DFT results

V3B3C (Cmcm), (001) surface, 5.9 Å film by optB88-vdW -> calculated bandgap energy 0.0 eV
Rb2KRhF6 (110) surface (Fm-3m), 9.4 Å thick film by HSE06 hybrid DFT -> calculated bandgap energy 4.3 eV
Fe2PdNi6, film with its surfaces parallel to the (001) planes, thickness t ≈ 7 Å (ordered-cell indices), Co substitution at the outermost Ni sites by DFT-LDA -> calculated bandgap energy 0.0 eV
Ba2MnB2O6 (010) surface (C2/m), 8.0 Å thick film by HISS (remark: not the ground state) -> calculated bandgap energy 4.3 eV
Sn2WMo2S10 (Cm), two-dimensional crystal, N = 2 layers by r2SCAN+D3(BJ) -> calculated bandgap energy 0.4 eV
Cu2ZnSnSe2Te2 (Fmm2) by HSE06 hybrid DFT (remark: doubtful) -> calculated bandgap energy 0.3 eV
NbGaF6 (Fm-3m) by HSE12 -> calculated bandgap energy 4.4 eV
PdCd (P4/mmm) by r2SCAN meta-GGA -> calculated bandgap energy 0.0 eV